First-principles data

Compound	System	Theory	Remark	r(Cl-Ga) at the TS, bond formed [Å]	r(Si-F) at the TS, bond formed [Å]	Interatomic Si-Cl distance in the activated complex (bond cleaved by the reaction) [Å]	Interatomic F-Ga distance in the activated complex (bond cleaved by the reaction) [Å]	ω<sub>imag</sub> at the TS, lower bound on its absolute value [cm⁻¹]
glassy GaF<sub>3</sub>	ligand transfer F* + SiCl4 → Cl* + SiFCl3, which hands Cl to a top Ga atom (originally bonded to 5 F), 1.39 nm² cell	r2SCAN+rVV10	one site of one small amorphous model	2.36	2.13	2.18	1.82	72